We ran HSE on the (100) face of Rb2PdSSe in Cmc21 (thickness t = 7.4 Å) and found that its VBM depth below vacuum is 3.05 eV.

When a slab model of the (11-20) surface of BeZnS2 (approximately 7 Å thick, {110} in cubic notation, with oxygen replacing the outermost sulfur) is calculated with HSE03, the VBM depth below vacuum is 6.53 eV.

We ran r²SCAN+D3(BJ) on the (110) face of ordered Sn0.5Ge0.5O2 in I41md (thickness t = 9.2 Å) and found that its VBM depth below vacuum is 8.41 eV.

When the (001) face of SnGe2 in Cmcm (3.4 Å thick hydrogen-passivated film) is calculated with r²SCAN, the VBM depth below vacuum is 4.40 eV.

We ran HSE12s on a 2D form of Hf2ZrTiSe8 in C2/m (2 monolayers) and found that its VBM depth below vacuum is 6.00 eV.

We ran GGA-PBEsol on the (010) face of BaHOBr in Pnma (thickness t = 4.3 Å) and found that its VBM depth below vacuum is 6.45 eV.

We ran HSE06+D3 on a sheet of InSe2 in C2/m (2 layers) and found that its VBM depth below vacuum is 6.05 eV.

When a slab model of the (100) surface of AgBS2 (film thickness ~13 Å, plane indexed on the ordered lattice, O replacing the outermost S atoms) is calculated with GGA-PBEsol, the VBM depth below vacuum is 5.67 eV.